{"compound": "pristine Mo(110) compared to a-SiO2 with a surface OH density of 4.1 per nm²", "system": "initial uptake of MoOCl4 after the inhibitor 3-hexyne (100 Pa; a full layer wherever it stays), partial pressure of the precursor: 10 Pa", "method": "transition-state theory on optB88-vdW//r²SCAN+rVV10 (no better than guessing on published processes)", "remark": "r2SCAN+rVV10 missed its lab check on sticking probabilities; first steps on ideal surfaces, not a film's selectivity; one patch of a glass that a learned potential made; the limits are for a further step that takes 1 s or no time; the slab has a lower form; this approach missed its lab check on selectivity; uptake on Mo(110) is rough", "lower limit of the common logarithm of the Mo(110)-to-SiO2 uptake-rate ratio at 400 °C": -1.5, "lower limit of the common logarithm of the Mo(110)-to-SiO2 uptake-rate ratio at 550 °C": -3.6, "upper bound on log10 of the uptake-rate ratio, Mo(110) to SiO2, at 400 °C": 1.9, "upper bound on log10 of the uptake-rate ratio, Mo(110) to SiO2, at 550 °C": 2.4}